Compound; Case; Functional; Remark; Co-adsorption energy of both molecules before reaction (negative if bound) [eV]; Reaction energy (from the separated reactants to the separated products) [eV]; Reaction energy (from the separated reactants to the separated products, at the best site found) [eV]; Reaction energy (from the separated reactants to the adsorbed products, before desorption) [eV]
α-cristobalite SiO2(101) with 4.9 single Si-OH groups per nm²; "etch step (*NH)2(*O)SiF + HF(g) + H2O(g) → (*NH)(*O)SiF2···*NH2 + H2O(g) (HF adding across the Si-N back bond, with H2O as the proton's relay; NH in place of two of the site's O neighbours), 1.63 nm² surface cell"; RPBE//r2SCAN+rVV10; not checked against measurements; -0.64; 0.01; 0.03; -0.21